Computed values

We ran LAK on r2SCAN geometries on a Ga atom (neighbours O at 1.83, 1.89 and 1.90 Å; H at 1.55 Å; nearest metal Zn at 3.06 Å; 1.55 Å from the defect) at interstitial H (charge -1; as H on metal; nearest metals Ga at 1.6 Å, In at 2.9 Å, Zn at 2.9 Å, In at 3.1 Å and Zn at 3.1 Å) in low-density a-InGaZnO4 model with ρ = 4.75 g·cm⁻³ (remark: such values missed their lab check; a learned potential made the glass; the structure isn't a minimum in HSE06; usually not the lowest form at this charge; includes a lasting rearrangement of the glass) and found that its ⁷¹Ga QCC (C_Q) is -25.6 MHz and its quadrupolar asymmetry parameter ηQ is 0.36.

When MoO2Cl2 adsorbed on a full inhibitor layer of 3-hexyne (bound by hexyne → C6H9* + ½ H2; 3.3 per nm²), less one molecule per cell, on bare Mo(110) (1.54 nm² cell) is calculated with transition-state theory on r2SCAN+rVV10 (remark: not checked against measurements; with estimated vibrations), the Arrhenius desorption activation energy of the intact molecule at 400 °C is 4.59 eV, the log10(A_des / s⁻¹) for molecular desorption at 400 °C is 18.2, the common logarithm of k_des in s⁻¹ for the molecularly adsorbed species leaving intact at 250 °C is -26.1, the common logarithm of k_des in s⁻¹ for the molecularly adsorbed species leaving intact at 400 °C is -16.2 and the common logarithm of k_des in s⁻¹ for the molecularly adsorbed species leaving intact at 550 °C is -10.0.

We ran r2SCAN-D4//ωB97X-D3(BJ) on the gas-phase ion-pair formation e⁻ + Rh(C5Me5)(CO) → Rh(C5Me5)⁻ + CO⁺ + e⁻ (remark: not checked against measurements; a ground state's spin is unsure) and found that its reaction threshold energy from thermochemistry at 0 K is 15.58 eV.

We ran r2SCAN on an interface-adjacent O vacancy for o-Hf0.5Zr0.5O2(100) on a-SiO2 (5.0 Å into the amorphous SiO2 from interface 1, total charge 0, reaction: Si-Si + a free H atom → Si• + H-Si, or a bridge of H) (remark: one path at one site in one model; may include a change elsewhere in the stack; not checked against measurements) and found that its energy of the transition state relative to the neutral site alone and a free H atom is -0.07 eV and its energy of the final state relative to the neutral site alone and a free H atom is -1.60 eV.